First-principles data

| formula | symmetry | case | functional | mean NN distance [Å] | film thickness (nucleus to nucleus) [Å] | shortest interatomic distance [Å] |
|---|---|---|---|---|---|---|
| Pb4Se3Te(100) slab | No. 44 | 15.5 Å thin film | PBEsol | 2.966 | 12.78 | 2.888 |
| AgAl(100) slab | No. 12 | 8.2 Å thin film | r2SCAN | 2.771 | 6.130 | 2.739 |
| calcium hexafluorotitanate (CaTiF6) | No. 12 | (100) facet, 12.3 Å thin film | HSE06 | 1.903 | 11.96 | 1.769 |
| TaCoNiAl | F-43m | (110) surface, 4.2 Å film | r2SCAN | 2.409 | 2.198 | 2.363 |